First-principles data

crystal, symmetry, case, theory, remark, result
tetragonal ZrTi2Pt9, P4/mmm, "neutral Pt vacancy defect (site 4 of 4), periodic cell with 24 atoms", LAK, "doubtful: the average over energy may be far from the value at the Fermi level itself, and can even change the other way", N(E) within ~0.4 eV of EF 0.487 states/eV per atom
Ni4GeSi, Pmn21, "(100) surface, 5.6 Å film", EV93, -, computed band gap 0.00 eV
tetragonal YAu2Al2, I4/mmm, -, TM, -, computed band gap 0.00 eV
(100) tetragonal Rb2NbO3F surface, I4mm, slab thickness = 10.0 Å, LDA, -, valence band maximum below the vacuum level 3.74 eV
orthorhombic UTcC2, Pnma, -, TM, -, N(E) within ~0.4 eV of EF 1.221 states/eV per atom
(010) orthorhombic Cu2SnS3 surface, Imm2, slab thickness = 17.1 Å, r2SCAN-L, doubtful: it includes the strain energy of another functional's geometry, specific surface energy 0.33 J/m²
monoclinic TiInAl2N4, Pm, -, LDA, -, net spin moment 0.07 Bohr magnetons per atom
rhombohedral Mn2AuN, R-3m, -, PET-OMat-S (machine-learned potential), -, lowest optical-branch frequency at the BZ center (negative for an imaginary mode) 80.56 cm⁻¹
trigonal Mo3VS6Se2, P3m1, -, rev-vdW-DF2+U, -, N(E) within ~0.4 eV of EF 0.112 states/eV per atom; spin polarisation near the Fermi level 5.23 %; maximum site-projected spin moment 1.181 μ_B
(110) tetragonal Sc4Zr surface, I4/m, slab thickness = 15.2 Å, r2SCAN+SOC, -, N(E) within ~0.2 eV of EF 1.401 states/eV per atom
Ti2ZnN, P63/mmc, "Mo substituting for Zn, 1 in 8", HSE06, -, N(E) within ~0.4 eV of EF 0.442 states/eV per atom
trigonal Fr4K2I3Cl3, P-3m1, -, GGA-PBEsol, -, single-crystal elastic constant C44 9.86 GPa; ΔE_mix vs. P-3m1 Fr2KI3 and P-3m1 Fr2KCl3 11.99 meV per atom; ν_VRH 0.308; longitudinal wave velocity of the polycrystalline aggregate 2.107 km s⁻¹; transverse wave speed cT in a polycrystalline solid 1.110 km s⁻¹; Debye temperature derived from elastic moduli 103.6 K